First-principles data

1. Sc2Se3 (scandium(III) selenide) [Fddd, no. 70], (001)-oriented surface, 17.1 Å film: HSE06 mean nearest-neighbor separation 2.646 Å, vertical distance between the film's topmost and bottommost nuclei 15.43 Å, min. internuclear distance 2.560 Å
2. La2Pt2Au(100) surface [P4/mbm, no. 127], 11.5 Å film: r2SCAN mean nearest-neighbor separation 2.888 Å, vertical distance between the film's topmost and bottommost nuclei 10.47 Å, min. internuclear distance 2.780 Å
3. fluorite-type iron disilicide(110) surface, 5.7 Å film: r2SCAN mean nearest-neighbor separation 2.273 Å, vertical distance between the film's topmost and bottommost nuclei 3.884 Å, min. internuclear distance 2.249 Å
4. Pt3Ni4 [R-3m], (11-20) surface, 4.0 Å film: r2SCAN mean nearest-neighbor separation 2.443 Å, vertical distance between the film's topmost and bottommost nuclei 2.640 Å, min. internuclear distance 2.246 Å
5. BaCaSb [P4/nmm], (101) surface, 12.9 Å film: r2SCAN mean nearest-neighbor separation 3.273 Å, vertical distance between the film's topmost and bottommost nuclei 12.29 Å, min. internuclear distance 3.024 Å
6. IrCo2Al4(0001) surface [R-3m, no. 166], 12.9 Å film: r2SCAN mean nearest-neighbor separation 2.439 Å, vertical distance between the film's topmost and bottommost nuclei 11.43 Å, min. internuclear distance 2.392 Å
7. TaWN(11-20) surface [P3m1, no. 156], 6.1 Å film: r2SCAN mean nearest-neighbor separation 2.020 Å, vertical distance between the film's topmost and bottommost nuclei 4.659 Å, min. internuclear distance 1.942 Å
8. Hg3Zn2Se2Te3(010) surface [Cm, no. 8], 4.3 Å film: r2SCAN mean nearest-neighbor separation 2.524 Å, vertical distance between the film's topmost and bottommost nuclei 3.038 Å, min. internuclear distance 2.367 Å
9. Co4PdNi(11-20) surface [P3m1, no. 156], 3.8 Å film: PBEsol mean nearest-neighbor separation 2.339 Å, vertical distance between the film's topmost and bottommost nuclei 2.827 Å, min. internuclear distance 2.233 Å
10. ThSe2Cl2 [C2/m, no. 12], 2D sheet, 3 layers: r2SCAN+D3(BJ) mean nearest-neighbor separation 2.614 Å, thickness t measured between outermost atomic centres 17.20 Å, average spacing between adjacent layers 6.367 Å
11. ZnPSeS2 [C2/m], sheet, 1 layer: HSE06+D3 mean nearest-neighbor separation 2.162 Å, thickness t measured between outermost atomic centres 3.452 Å, cell length a 6.114 Å, b-axis length 10.41 Å
12. Nb2VSi2(101) surface [P4/mbm, no. 127], 12.4 Å film: r2SCAN mean nearest-neighbor separation 2.471 Å, vertical distance between the film's topmost and bottommost nuclei 11.75 Å, min. internuclear distance 2.367 Å
13. MoReSe4 [Pmmn, no. 59], 2D sheet, 4 layers: r2SCAN+D3(BJ) mean nearest-neighbor separation 2.501 Å, thickness t measured between outermost atomic centres 23.08 Å, average spacing between adjacent layers 6.527 Å
14. Ag3CuIn3(10-10) surface [P63/mmc, no. 194], 14.4 Å film: r2SCAN mean nearest-neighbor separation 2.718 Å, vertical distance between the film's topmost and bottommost nuclei 12.83 Å, min. internuclear distance 2.673 Å
15. Cd2ZnS2Te(11-20) surface [P3m1, no. 156], 4.1 Å film: r2SCAN mean nearest-neighbor separation 2.419 Å, vertical distance between the film's topmost and bottommost nuclei 3.170 Å, min. internuclear distance 2.250 Å
16. RhAuCu2 [P4/mmm], (110) surface, 7.8 Å film: r2SCAN mean nearest-neighbor separation 2.567 Å, vertical distance between the film's topmost and bottommost nuclei 6.104 Å, min. internuclear distance 2.522 Å
17. Nb4Sn3(101) surface [I4/mmm, no. 139], 10.6 Å film: r2SCAN mean nearest-neighbor separation 2.814 Å, vertical distance between the film's topmost and bottommost nuclei 9.710 Å, min. internuclear distance 2.665 Å
18. RhCo5Ni [R3m], (11-20) surface, 6.3 Å film: PBEsol mean nearest-neighbor separation 2.361 Å, vertical distance between the film's topmost and bottommost nuclei 5.185 Å, min. internuclear distance 2.311 Å
19. ScAlO3 (scandium aluminate), film, in (010) orientation,, about 8 Å thick (on the ordered crystal's own axes), with Y for the outermost Sc: PBEsol mean nearest-neighbor separation 1.834 Å, thickness t measured between outermost atomic centres 6.790 Å, nearest-neighbor distance between a substituted site and the rest of the film 2.107 Å
20. NbAs2 (niobium diarsenide) [C2/m, no. 12], (100)-oriented surface, 12.2 Å film: r2SCAN mean nearest-neighbor separation 2.621 Å, vertical distance between the film's topmost and bottommost nuclei 10.71 Å, min. internuclear distance 2.534 Å
21. Sc2SbBi(010) surface [Pbcm, no. 57], 7.2 Å film: r2SCAN mean nearest-neighbor separation 2.912 Å, vertical distance between the film's topmost and bottommost nuclei 5.936 Å, min. internuclear distance 2.883 Å
22. InSnSe3(001) surface [P-1, no. 2], 21.6 Å film: PBEsol mean nearest-neighbor separation 2.665 Å, vertical distance between the film's topmost and bottommost nuclei 21.02 Å, min. internuclear distance 2.587 Å
23. CoPd2Ni(11-20) surface [R3m, no. 160], 4.0 Å film: PBEsol mean nearest-neighbor separation 2.420 Å, vertical distance between the film's topmost and bottommost nuclei 2.711 Å, min. internuclear distance 2.192 Å
24. Sr2Zr3O8(110) surface [C2/m, no. 12], 5.6 Å film: HSE06 mean nearest-neighbor separation 2.046 Å, vertical distance between the film's topmost and bottommost nuclei 4.360 Å, min. internuclear distance 1.862 Å
25. Zr2Ga(10-10) surface [P63/mmc, no. 194], 4.2 Å film: r2SCAN mean nearest-neighbor separation 2.768 Å, vertical distance between the film's topmost and bottommost nuclei 2.924 Å, min. internuclear distance 2.687 Å
26. Sc2PtPd(110) surface [Fm-3m, no. 225], 11.5 Å film: r2SCAN mean nearest-neighbor separation 2.764 Å, vertical distance between the film's topmost and bottommost nuclei 9.311 Å, min. internuclear distance 2.654 Å
27. wurtzite-stannite copper cadmium germanium selenide(110) surface, 10.4 Å film: HSE06 mean nearest-neighbor separation 2.403 Å, vertical distance between the film's topmost and bottommost nuclei 9.639 Å, min. internuclear distance 2.323 Å
28. CoCu3Sn6(001) surface [P21/c, no. 14], 13.7 Å film: r2SCAN mean nearest-neighbor separation 2.564 Å, vertical distance between the film's topmost and bottommost nuclei 13.11 Å, min. internuclear distance 2.408 Å
29. SrAuP(11-20) surface [P-6m2, no. 187], 4.3 Å film: r2SCAN mean nearest-neighbor separation 2.602 Å, vertical distance between the film's topmost and bottommost nuclei 2.122 Å, min. internuclear distance 2.371 Å
30. BaPb2C2O6F2 [R-3m], sheet, 1 layer: r2SCAN+rVV10 mean nearest-neighbor separation 1.678 Å, thickness t measured between outermost atomic centres 5.547 Å, cell length a 5.094 Å
31. Si2CSn(100) surface [Fmm2, no. 42], 9.2 Å film: r2SCAN mean nearest-neighbor separation 1.943 Å, vertical distance between the film's topmost and bottommost nuclei 8.010 Å, min. internuclear distance 1.785 Å
32. SnGeSSe3 [Cm, no. 8], 2D sheet, 1 layer: r2SCAN+D3(BJ) mean nearest-neighbor separation 2.540 Å, thickness t measured between outermost atomic centres 3.215 Å, cell length a 3.678 Å, b-axis length 12.66 Å